- beta-Si₃N₄, substitutional palladium on the silicon site, q = 0, S = 1, approximate C1 symmetry: DD-PBE0 on HSE06 geometries (remark: the ground state is unsure) net spin on all the N atoms 1.10 electrons, net spin on all the Pd atoms 0.83 electrons, net spin on all the Si atoms 0.07 electrons
- sinoite (Si₂N₂O), substitutional vanadium on the silicon site, charge state -2, total spin 3/2, approximate point group C1: DD-PBE0 on HSE06 geometries net spin on all the N atoms 0.20 electrons, net spin on all the O atoms 0.07 electrons, net spin on all the Si atoms 0.09 electrons, net spin on all the V atoms 2.64 electrons
- ZrSiO4 in I41/amd, N on O's site, charge +3, spin 1, about C1 symmetry: DFT-HSE06 (remark: this charge is never the stable one; a lower, rearranged state exists) net spin on all the N atoms 1.50 electrons, net spin on all the O atoms 0.46 electrons, net spin on all the Si atoms 0.02 electrons, net spin on all the Zr atoms 0.02 electrons
- diamond cubic Si in Fd-3m, no. 227, complex of a substitutional nitrogen atom and a substitutional sulfur atom, q = 0, S = 1/2, approximately C_3v symmetry: PBEsol on HSE06 geometries (remark: the cell is far too small for this state; sensitive to the k-mesh) net spin on all the N atoms 0.02 electrons, net spin on all the S atoms 0.03 electrons, net spin on all the Si atoms 0.95 electrons
- monoclinic ZrO₂ in P2₁/c, no. 14, complex of substitutional nitrogen on the oxygen site and substitutional niobium on the zirconium site, q = +1, S = 1/2, 3-fold coordinated O site with a mean Zr–O distance of 2.09 Å, approximate C1 symmetry: DD-PBE0 on HSE06 geometries (remark: this charge is never the stable one) net spin on all the N atoms 0.83 electrons, net spin on all the Nb atoms -0.02 electrons, net spin on all the O atoms 0.20 electrons, net spin on all the Zr atoms 0.00 electrons